Cl-decorated V_O near the interface between the (100) face of orthorhombic HfO$_2$ and amorphous SiO$_2$, 0.3 Å from interface 1, on the orthorhombic HfO$_2$ side | TASK (remark: one site in one model; a metastable level in HSE06; the passivant doesn't stay bonded at the defect; includes a wider rearrangement of the stack; its depth differs with its charge; the same calculation in HSE06 missed its lab check) | trap energy above the o-HfO$_2$ valence band maximum, +3/+2 transition 1.86 eV